Simulation summary

DFT-HSE06 predicts that Ru_Ta in B-Ta2O5 has a transition level above valence band (+3/+2) of 0.41 eV, a transition level below conduction band (+3/+2) of 4.29 eV, a transition level above valence band (+2/+1) of 0.72 eV, a transition level below conduction band (+2/+1) of 3.98 eV, a transition level above valence band (+1/0) of 1.01 eV and a transition level below conduction band (+1/0) of 3.69 eV. DFT-HSE06 predicts that Cl on Te's site next to a vacancy of Te in ZnTe (space group F-43m) (remark: the host may rearrange around Cl_Te–v_Te(+1); Cl_Te–v_Te(0) can rearrange into a lower defect; the host may rearrange around Cl_Te–v_Te(0)) has a metastable transition level above valence band (+1/0) of 1.67 eV and a metastable transition level below conduction band (+1/0) of 0.57 eV. DFT-HSE06 predicts that the As_N–Al_Ga pair in wurtzite GaN (space group P63mc) has a binding energy (positive if they attract) (Fermi level at the valence band's top) of -0.14 eV, a binding energy (positive if they attract) (Fermi level at mid-gap) of -0.22 eV, a binding energy (positive if they attract) (Fermi level at the conduction band's bottom) of -0.22 eV and a binding energy (positive if they attract) (between neutral defects) of -0.22 eV. DFT-r2SCAN predicts that the (10-11) surface of NdRe2 (space group P63/mmc) (ending in half a plane of Re over NdRe) has a surface energy of 1.92 J/m2. DFT-r2SCAN predicts that a (100)-oriented surface of Ba3Au2In4 (space group C2/m) (terminated by a half-occupied layer of In, with Ba beneath) has a surface energy of 0.61 J/m2. r2SCAN with HSE06 band edges gives F_O in Bi10O12(SeO4)3 (space group C2) (crystallographic site 4c, frac. coords. [0.22, 0.28, 0.31]) a transition level above valence band (+1/-1) of 1.79 eV and a transition level below conduction band (+1/-1) of 2.12 eV. r2SCAN+rVV10 with HSE06 band edges predicts that Y_Ca in LiCaYBr6 (space group P-31c) (defect formation energy minimized over growth conditions) (remark: further charges may be stable) has a formation energy with Fermi level at valence band top (charge +1) of -3.58 eV and a formation energy with Fermi level at valence band top (charge -1) of 5.87 eV. r2SCAN with HSE06 band edges predicts that Ce_Ga in β-Ga2Se3 (at (0.03, 0.25, 0.5) on Wyckoff site 4a, growth optimized to form this defect) has a formation energy with Fermi level in mid gap of 1.86 eV.